a single Ru adatom at a square-microfaceted A step of Ru(0001) whose edge has Cu in every third site was studied in GGA-PBEsol (remark: the same calculation in r2SCAN+rVV10 missed its lab check on barriers; the added element's arrangement is assumed), where its saddle-point energy for step descent by exchange relative to the terrace-diffusion saddle point equals 0.041 eV.